Crystal; Symmetry; System; Functional; Remark; E_f [eV]
monoclinic InGa3O6; Cm; neutral oxygen-site vacancy (site 5 of 6), vs. pure elements, 30 atoms/cell; PBE; -; 4.17
tetragonal InGa2Al5N8; P-42m; neutral indium on the aluminum site (site 2 of 2), vs. pure elements, 32 atoms/cell; PET-MAD-S 1.6 (machine-learned potential); -; 3.76
orthorhombic GaAl5P6; C222; neutral aluminum on the phosphorus site (next to 3 Al and 1 Ga), vs. pure elements, 24 atoms/cell; PBE; -; 3.69
monoclinic PtPdTe4; P21/c; neutral argon at an interstitial site, vs. pure elements, 24 atoms/cell; r2SCAN; doubtful; 4.83
trigonal Hf2ZrSe3Te3; P3m1; neutral tellurium-site vacancy (site 3 of 3), vs. pure elements, 36 atoms/cell; PBE+D3(BJ); -; 3.23
tetragonal ditantalum silicide; I4/mcm; neutral silicon on the tantalum site, Si-rich environment, 24 atoms per supercell; PET-OMAD-S (machine-learned potential); -; 0.93
trigonal W4S7Te; P3m1; neutral sulfur-site vacancy (site 3 of 7), vs. pure elements, 36 atoms/cell; r2SCAN+D3(BJ); -; 3.66
WMo3Si8; C2/m; neutral Si vacancy (site 2 of 4), 36-atom cell, from the pure elements; PBEsol; -; 3.22